Calculated properties

Formula	Case	Functional	Remark	Shortest Al–Al bond length [Å]	Length of the longest aluminum–aluminum bond [Å]	Al(surface)-Si(adsorbate) bond distance [Å]
clean Al(111) surface	surface Al atom (bonded to 9 Al, and to Si of the adsorbate; 0.2 Å above the adsorbate-free surface's top heavy atom) beside reacted SiH2Cl2 (split into ClH2Si (on Al) and Cl (on Al)), 0.91 nm⁻² coverage	r²SCAN+rVV10	other products may be lower	2.84	2.93	2.48